LDA gives Ruddlesden-Popper Sr4Ti3O10 with 4 Pb for Sr in 2 formula units (lowest arrangement found, stress-free, space group P1, the ideal Ruddlesden-Popper cell's axes a ≤ b) (remark: the same calculation in r2SCAN+rVV10 missed its lab check; the cell is polar, so this may be a frozen ferroelectric's response) an a-axis soft-mode frequency of 112 cm⁻¹, a soft-mode frequency ωs in the b direction of 43 cm⁻¹, a polar soft-mode frequency ωSM along c of 43 cm⁻¹, an a-axis soft-mode contribution normalized to the a-axis ionic dielectric constant of 0.50, a soft-mode dielectric strength normalised to the sum over all polar phonons (E ∥ b) of 0.11 and a relative weight of the soft mode in the phonon part of the permittivity (E ∥ c) of 0.59.
harmonic transition-state theory on r²SCAN+rVV10//rev-vdW-DF2 predicts that the reaction Mo((CH3)3CN)2Cl2* → Mo((CH3)3CN)Cl2* + (CH3)3CN* on Mo(110) precovered with 3.4 C2H5 per nm² (1.75 nm² of surface per periodic cell) (remark: the same calculation in rev-vdW-DF2 missed its lab check on clean surfaces' barriers; it may split as it lands; may be too fast, as any rise to the separated fragments isn't counted) has a log10 kf(200 °C) in s⁻¹ of 5.1, a log10 kf(300 °C) in s⁻¹ of 6.3 and a log10 kf(400 °C) in s⁻¹ of 7.1.
HSE06 on r²SCAN geometries gives α-Ga2O3 (R-3c) with Nb on 3.12% of the Ga sites (1.3×10²¹ cm⁻³) (periodic array of neutral dopants, at the undoped r2SCAN lattice, no spin-orbit coupling) (remark: this method missed its lab check; other states lie between the host-like edges) a computed doped-minus-undoped band gap difference using the host-like band edges of 0.139 eV.
harmonic transition-state theory on r²SCAN+rVV10//rev-vdW-DF2 gives the reaction CNH2* → NH2* + C* on Sc/Si-terminated ScSi(010) (axes c < a < b) (remark: the same calculation in rev-vdW-DF2 missed its lab check on barriers) a log10 kf(200 °C) in s⁻¹ of 5.2, a log10 kf(300 °C) in s⁻¹ of 6.7, a log10 kf(400 °C) in s⁻¹ of 7.8 and a log10 of the reverse rate coefficient in s⁻¹ per surface site at 300 °C, for unit coverages of the reacting species of -2.5.
r²SCAN+rVV10 predicts that a Cl atom (bonded to Si of the surface; one of 2 alike) of reacted Cl2 (split into 2 × Cl (on Si)) on fully H-covered Si(110) (one terminal H per top Si) (adsorbed at a surface density of 0.80 × 10¹⁴ per cm²) (remark: other products may be lower) has a d(Cl–Si_surf) of 2.08 Å and a height h above the top non-H atom of the adsorbate-free slab of 2.9 Å.
PBEsol predicts that the band of the symmetric C-H stretch of CH3 bonded to N (6 modes per cell) at the reacting site after the step Hf(NMe2)4 → Hf(NMe2)3* + NMe2* on Ru(0001) with a (2×2) O adlayer at quarter-monolayer coverage in hcp hollows (cell covering 1.0 square nanometres) (remark: the product may have lower forms) has a mean bond distance of the stretching bonds of 1.111 Å.
r²SCAN+rVV10 gives the band of the Si-O stretch of OH bonded to Si (mixed with the bend of OH bonded to Si; motion of the slab's own bonds; the lower in wavenumber of 2 such; one mode per cell) at the reacting site after the step O-H* + Hf(MeCp)2Me(OMe) → O-Hf(MeCp)2Me* + MeOH on (101) surface of α-cristobalite SiO₂ with 4.9 Q³ silanols/nm² (cell covering 1.6 square nanometres) (remark: the product may have lower forms) a mean bond distance of the stretching bonds of 1.621 Å, a Cartesian IFC between the bonded atoms in the bond direction of 27.3 eV/Å² and an assigned motion's contribution to the vibrational band of 49 %.
HSE06 on r²SCAN+rVV10 geometries predicts that w-GaN:Lu with Lu at 33.3% of cation sites ((0001)-oriented film at +2% biaxial strain, single Ga₃₂Lu₁₆N₄₈ special quasirandom structure, lowest unconstrained polarization-switching path found for 48 formula units) (remark: not checked against measurements) has an activation barrier for ferroelectric switching of 59.6 meV per formula unit.
r2SCAN gives Sn diffusing by the vacancy mechanism in nickel disilicide (Fm-3m) (occupying the Si lattice site, associated with a missing Si atom) a Bader charge on Sn at the saddle point of 0.59 e, a transition-state tin magnetic moment of 0 μ_B, a saddle-point relaxation volume of 3.7 Å^3, a nearest tin-nickel distance at the transition state of 2.42 Å and a nearest tin-silicon distance at the transition state of 2.76 Å.
LAK on r²SCAN geometries gives a Ga atom (bonded to 5 O; 3.86 Å from the defect) at an O vacancy (charge 0; the missing O was bonded to 2 Ga and 1 Zn; nearest metals Ga at 1.3 Å, Zn at 1.8 Å, Ga at 2.4 Å, Ga at 2.9 Å and Zn at 3.5 Å) in amorphous oxide of Ga and Zn in the atomic ratio 5:1 (remark: such values missed their lab check; a learned potential made the glass) a ⁷¹Ga quadrupole coupling C_Q (eQV_zz/h) of 10.0 MHz.
r²SCAN+rVV10 gives MoO2Cl2 adsorbed on fluorinated monoclinic ZrO2(001), with 7.5 bridging F per nm² (coverage 0.93 per nm², intact) a surface deformation energy of 1.29 eV, a ΔE_def of the adsorbate of 2.00 eV, an adsorbate-slab interaction energy, excluding deformation energies of -5.35 eV, a ΔEc,nl on adsorption (nonlocal dispersion term) of -0.49 eV, a ΔE_ZPE on adsorption of 0.04 eV and a highest-frequency harmonic mode of the adsorbate of 1043 cm⁻¹.
HISS predicts that F_O in amorphous In-Ga-Zn-O (In:Ga:Zn = 1:1:4) (remark: a learned potential made the glass; not checked against measurements; the sites that gave a value needn't be typical) has a standard deviation over sites of the Fermi level, counted upwards from the conduction band minimum, at which the ion takes two electrons and parts into a neutral O vacancy and a distant ion (charge +1) of 0.21 eV.
LDA gives a bilayer of GaSe-type Ga2SSe (S-Ga-Ga-Se from the bottom) on ZrS2 in AbC BaaB stacking (bottom-up stacking notation, uppercase anions, strained into a commensurate 1×1 cell) (remark: not checked against measurements) an Ev vs. top-surface vacuum level of -5.971 eV and a vacuum-aligned CBM (top-side vacuum reference) of -5.373 eV.
r²SCAN+rVV10//rev-vdW-DF2 predicts that the reaction AlHF* → AlF* + H* on Al-terminated D023-ZrAl3(110) (remark: the same calculation in rev-vdW-DF2 missed its lab check) has an intrinsic activation energy of the surface step, from the adsorbed reactant of 0.40 eV.
PBE0-D3(BJ)//ωB97X-D3(BJ) gives the gas-phase insertion TiCpCl3 + SiF2 → Ti(SiClF2)CpCl2 (remark: the same calculation in ωB97M-V missed its lab check on activation energies) a Δ‡H at 298 K (singlet PES, referenced to separated reactants) of -9.8 kJ/mol.
HSE06 on r²SCAN geometries predicts that Mo interstitial in a-Y₂O₃ (q = 0, cell-to-cell mean) (remark: not checked against measurements; a learned potential made the glass; charge or spin leaves the guest in some cells; a saddle is unconfirmed; may be too low, as a lower state was found; a lower path may be missing) has a migration barrier over 10 Å from the lowest-energy site of 4.26 eV.
r2SCAN gives an O atom (bonded to 1 In, 1 Ga and 1 Zn; 3.56 Å from the defect) at an O vacancy holding one H (charge -1; as H on metal; the missing O was bonded to 2 Ga and 1 Zn; nearest metals Ga at 1.4 Å, Zn at 1.9 Å, Ga at 2.3 Å, Ga at 3.0 Å and Zn at 3.4 Å) in amorphous InGaZnO4 (remark: such values missed their lab check; a learned potential made the glass; it may ionize in a larger cell; metals trap two of the electrons, and in HSE06 such forms are almost never as stable as charge +1) a ¹⁷O quadrupolar coupling constant C_Q of 5.30 MHz and an electric-field-gradient (EFG) asymmetry η of 0.09.
r²SCAN-D4//ωB97X-D3(BJ) predicts that gas-phase electron-impact dipolar dissociation of Co(CO)₂(NO)(C5H5N) to Co(CO)₂(NO)⁻ + C5H5N⁺ + e⁻ (py: pyridine) (remark: not checked against measurements) has a thermochemical threshold Eth(0 K) of 8.07 eV.
r²SCAN on HSE06 geometries predicts that a Mnᵢ center in zinc-blende GeSi (an ordered alloy, charge +1, spin 2, about C3v symmetry, nucleus: Mn with 4 Si at 2.40 to 2.52 Å and 6 Ge at 2.81 to 2.83 Å, part of the defect and with the most spin) has a spin density integrated over the atom's Voronoi cell of 3.619 electrons.
TASK on r²SCAN+rVV10 geometries gives a shorted MIM capacitor with a wurtzite Al₀.₆₇Sc₀.₃₃N(0001) dielectric and W(110) electrodes (8 cation planes thick, ordered alloy with zigzag chains of the rarer cation, bcc W strained to fit the film, abrupt single-domain model, with 1/3 N added for each outermost cation at its top interface, polarized toward the top interface) (remark: the same calculation in HSE06 missed its lab check) an electron injection barrier at the electrode from which the polarization points away of 1.29 eV, an electron injection barrier at the electrode to which the polarization points of 1.98 eV, a hole Schottky barrier height with polarization pointing away from the interface of 2.69 eV and a Schottky barrier for holes ΦBp (P toward the contact) of 2.01 eV.
r²SCAN on HSE06 geometries gives C_Al-C_Al in alpha-alumina (charge +3, spin 1/2, about C1 symmetry, nucleus: C with 3 O at 1.27 to 1.31 Å, part of the defect, 4.17 Å from the atom with the most spin) a spin density integrated over the atom's Voronoi cell of 0.000 electrons.
optB88-vdW//rev-vdW-DF2 gives the reaction Al(CH3)2Cl* + CuI* → Al(CH3)2ClI* + Cu* on Al/Cu-terminated η2-CuAl(001) (axes b < c < a) (remark: the same calculation in rev-vdW-DF2 missed its lab check; no saddle was found on the path; further bonds break past the saddle) a proposed-path barrier height with the reactants adsorbed far apart as the zero of energy of 0.86 eV.
HSE06 on r²SCAN geometries gives Be substituting for Ga at the Ga-core 60° perfect dislocation in gallium arsenide (F-43m) (Burgers vector 1/2⟨110⟩, line along ⟨110⟩, glide plane (111), core structure: glide set, with a 5/7 ring and a single period, one defect per 16.0 Å of line) (remark: the same calculation in r2SCAN missed its lab check in Si; includes the potential of a charged line, which depends on the cell) a defect–dislocation binding energy at EF = EV + 0.17 eV, positive for attraction of 0.30 eV and a defect–dislocation binding energy at EF = EV + 1.08 eV, positive for attraction of 0.30 eV.
r²SCAN+rVV10//rev-vdW-DF2 predicts that the reaction SiCl4* → SiCl3* + Cl* on Si-terminated C54-TiSi2(111) precovered with 5.9 I per nm² (1.36 nm² cell) (remark: the same calculation in rev-vdW-DF2 missed its lab check on clean surfaces' barriers; the layer has a lower arrangement that the search missed; the barrier may be too high, as the path starts above the reactants' lowest state; the layer rearranges into a higher form than its reference, and a lower one may exist; DFT didn't follow the whole path) has an intrinsic activation energy of the surface step, from the adsorbed reactant of 2.13 eV, a transition-state energy relative to the gas-phase reactant of 1.77 eV and a ΔΔE_TS (covered − clean, each vs. gas phase) of 1.41 eV.